DFT results

gas-phase oxidative addition of SiH₄ to PtCl₂(CO) to form PtH(SiH₃)Cl₂(CO)
functional: CCSD(T)//ωB97X-D3(BJ)
remark: the same calculation in ωB97M-V missed its lab check on transition metals' reaction enthalpies; a species has a lower, rearranged form; the bond is only partly broken in the product
enthalpy change of the reaction at 298 K: -130.9 kJ/mol

gas-phase reaction NCCHO → HCO + CN
functional: RPBE//PBE0-D3(BJ)
remark: not checked against measurements
reaction enthalpy Δ_rH at T = 298 K: 406.3 kJ/mol

the gas-phase reaction MoOF4 + SiH3OSiOSiH3 → MoO(SiF(OSiH3)2)F3, second reactant: a molecular model of a twofold Si, which is a silylene; surface modeled: silica
functional: PW6B95-D3(BJ)//ωB97X-D3(BJ)
remark: not checked against measurements
enthalpy change of the reaction at 298 K: -206.8 kJ/mol

homogeneous gas reaction in which TaF₅ and BCl₃ swap ligands to yield TaClF₄ and BCl₂F
functional: CCSD(T)//ωB97X-D3(BJ)
remark: not checked against measurements
enthalpy change of the reaction at 298 K: -28.6 kJ/mol

the gas-phase silylation Ti(N(CH3)2)2Cl2 + SiH4 → Ti(N(CH3)2)2(SiH3)Cl + HCl
functional: r2SCAN-D4//ωB97X-D3(BJ)
remark: not checked against measurements
enthalpy change of the reaction at 298 K: 185.5 kJ/mol

the gas-phase reaction HfCl3(NEt2) → HfCl3(NHEt) + C2H4
functional: ωB97M-V//PBE0-D3(BJ)
remark: not checked against measurements
reaction enthalpy ΔH_r at T = 298 K: 80.6 kJ/mol
Gibbs free energy of reaction at 298 K and 1 bar: 30 kJ/mol
Gibbs free energy of reaction at 500 K and 1 bar: -6 kJ/mol
Gibbs free energy of reaction at 700 K and 1 bar: -42 kJ/mol

gas-phase reaction Al(dmap)Cl2 → Al(CH3NCH2CH(CH3)O)Cl2 + CH3, dmap: 1-dimethylamino-2-propoxide
functional: ωB97M-V//PBE0-D3(BJ)
remark: not checked against measurements
reaction enthalpy Δ_rH at T = 298 K: 334.9 kJ/mol

gas-phase oxidative addition RhCp + HCl → RhHCpCl
functional: r2SCAN-D4//ωB97X-D3(BJ)
remark: the same calculation in ωB97M-V missed its lab check on transition metals' reaction enthalpies
enthalpy change of the reaction at 298 K: -229.4 kJ/mol

gas-phase reaction Se(NEtMe)2 → Se(NHMe)(NEtMe) + C2H4
functional: ωB97M(2)//PBE0-D3(BJ)
remark: not checked against measurements
reaction enthalpy ΔH_r at T = 298 K: 84.4 kJ/mol

gas-phase reaction AlH2(nPr) → AlH3 + propene
functional: ωB97M(2)//PBE0-D3(BJ)
remark: not checked against measurements
reaction enthalpy ΔH_r at T = 298 K: 110.4 kJ/mol

gas-phase reaction Se(OiPr)2 → Se(OH)(OiPr) + propene
functional: r2SCAN-D4//PBE0-D3(BJ)
remark: not checked against measurements
reaction enthalpy ΔH_r at T = 298 K: 77.7 kJ/mol

gas-phase protolysis Ru(EtCp)2 + CH3OH → Ru(CH3O)(EtCp) + EtCpH, EtCpH: 1-ethylcyclopentadiene
functional: ωB97M-V//ωB97X-D3(BJ)
remark: this method missed its lab check on transition metals' reaction enthalpies
enthalpy change of the reaction at 298 K: 258.0 kJ/mol
ΔG_rxn (100 °C, 1 bar): 240.3 kJ/mol
ΔG_rxn (200 °C, 1 bar): 236.0 kJ/mol
ΔG_rxn (300 °C, 1 bar): 231.7 kJ/mol
ΔG_rxn (400 °C, 1 bar): 227.6 kJ/mol

gas-phase reaction SiH3OCH(CH3)2 → CH3C(CH3)O + SiH4
functional: r2SCAN-D4//PBE0-D3(BJ)
remark: not checked against measurements
reaction enthalpy Δ_rH at T = 298 K: 128.3 kJ/mol

gas-phase reaction cyclo[CH(SiH3)CHCHCHCH] → cyclo[C(SiH2)CHCHCHCH] + H2
functional: r2SCAN-D4//PBE0-D3(BJ)
remark: not checked against measurements
reaction enthalpy Δ_rH at T = 298 K: 178.0 kJ/mol

gas-phase abstraction from SiBr₄ by SiH₃ to form SiBr₃ and SiH₃Br
functional: PW6B95-D3(BJ)//ωB97X-D3(BJ)
enthalpy change of the reaction at 298 K: -24.2 kJ/mol

gas-phase reaction InCl2(NEt2) → InHCl2 + EtN=CHMe
functional: ωB97M(2)//PBE0-D3(BJ)
remark: not checked against measurements
reaction enthalpy ΔH_r at T = 298 K: 80.6 kJ/mol

gas-phase reaction Al(CH3CH(CH2)CH3)2(MeCp) → Al(CH3CH(CH2)CH3)(CH3CHCH2)(MeCp) + CH3
functional: optB88-vdW//PBE0-D3(BJ)
remark: not checked against measurements
reaction enthalpy Δ_rH at T = 298 K: 305.4 kJ/mol

gas-phase reaction CH3C(O)OH + SiH(NH2)3 → H2 + Si(NH2)3(OC(O)(CH3)), second reactant: a molecular model of a hydride on nitride; surface modeled: silicon nitride
functional: PW6B95-D3(BJ)//ωB97X-D3(BJ)
remark: not checked against measurements
enthalpy change of the reaction at 298 K: -107.9 kJ/mol

the gas-phase reaction Mo(CH2CHCH2)Cp(CO)2 → Mo(CH2CHCH2)(CO)2 + Cp
functional: rev-vdW-DF2//PBE0-D3(BJ)
remark: not checked against measurements; a ground state's spin is unsure
reaction enthalpy Δ_rH at T = 298 K: 459.4 kJ/mol

gas-phase reaction CH2CCHCCH → CH2CCCCH + H
functional: PBE0-D3(BJ)
reaction enthalpy Δ_rH at T = 298 K: 326.5 kJ/mol
reaction entropy ΔS at T = 298 K and p = 1 bar: 113 J/(mol K)

gas-phase reaction cyclo[CH(CH2CH3)CH2CH2CH2CH2] → cyclo[CH(CH2)CH2CH2CH2CH2] + CH3
functional: ωB97M(2)//PBE0-D3(BJ)
remark: not checked against measurements
reaction enthalpy Δ_rH at T = 298 K: 379.1 kJ/mol

homogeneous gas-phase reaction of the Ti(N(CH₃)₂)4 precursor with Si₂H₆ (silylated product Ti(N(CH₃)₂)3(SiH₃), byproduct SiH₃N(CH₃)₂)
functional: PBE0-D3(BJ)//ωB97X-D3(BJ)
remark: not checked against measurements
enthalpy change of the reaction at 298 K: 34.4 kJ/mol

gas-phase reaction HN(CH3)2 + cyclo[NHSiH2NHSiH2] → CH3N(CH3)SiH2NHSiH2NH2, second reactant: a molecular model of a silazane ring of two Si; surface modeled: silicon nitride
functional: PBE0-D3(BJ)//ωB97X-D3(BJ)
remark: not checked against measurements; a structure keeps a stray imaginary mode
enthalpy change of the reaction at 298 K: -94.8 kJ/mol

gas-phase reaction ZrCp2Cl2 + HF → ZrCp2FCl + HCl
functional: PBE0-D3(BJ)
remark: not checked against measurements
reaction enthalpy ΔH_r at T = 298 K: -2.5 kJ/mol
reaction entropy ΔS_r (298 K, 1 bar): 12 J/(mol K)

the gas-phase reaction RhCl3 → RhCl2 + Cl
functional: r2SCAN+rVV10//PBE0-D3(BJ)
remark: not checked against measurements; a ground state's spin is unsure
reaction enthalpy Δ_rH at T = 298 K: 235.6 kJ/mol

homogeneous gas reaction in which AlF₃ and AlH(CH₃)₂ swap ligands to yield AlHF₂ and Al(CH₃)₂F
functional: PBE0-D3(BJ)//ωB97X-D3(BJ)
remark: not checked against measurements
enthalpy change of the reaction at 298 K: -31.5 kJ/mol

the gas-phase reaction NbHF4 → NbF3 + HF
functional: ωB97M(2)//PBE0-D3(BJ)
remark: not checked against measurements; a ground state's spin is unsure
reaction enthalpy ΔH_r at T = 298 K: 222.2 kJ/mol

gas-phase reaction CH3CCH → CH2CCH + H
functional: ωB97M-V//PBE0-D3(BJ)
reaction enthalpy Δ_rH at T = 298 K: 380.1 kJ/mol

homogeneous gas reaction in which SnCl₄ and Al(CH₃)₃ swap ligands to yield Sn(CH₃)Cl₃ and Al(CH₃)₂Cl
functional: r2SCAN-D4//ωB97X-D3(BJ)
remark: not checked against measurements
enthalpy change of the reaction at 298 K: -105.8 kJ/mol

gas-phase reaction HfCp2Cl2 + cyclo[CH2SiH2CH2SiH2] → Hf(CH2SiH2CH2SiH2Cl)Cp2Cl, second reactant: a molecular model of a carbosilane ring of two Si; surface modeled: a low-k organosilicate
functional: PBE0-D3(BJ)//ωB97X-D3(BJ)
remark: not checked against measurements
enthalpy change of the reaction at 298 K: -13.0 kJ/mol

gas-phase reaction RuO4 + Si(NH2)3 → RuO3 + Si(O)(NH2)3, second reactant: a molecular model of a K centre, which is a threefold Si with an unpaired electron; surface modeled: silicon nitride
functional: PW6B95-D3(BJ)//ωB97X-D3(BJ)
remark: not checked against measurements; the pair has a much lower bound form, so the molecule may stay on the site instead
enthalpy change of the reaction at 298 K: -149.2 kJ/mol

gas-phase reaction Mo((CH3)3CN)2(N(CH3)2)2 → Mo(CH3C(CH3)N)((CH3)3CN)(N(CH3)2)2 + CH3
functional: r2SCAN-D4//PBE0-D3(BJ)
remark: not checked against measurements
reaction enthalpy Δ_rH at T = 298 K: 238.4 kJ/mol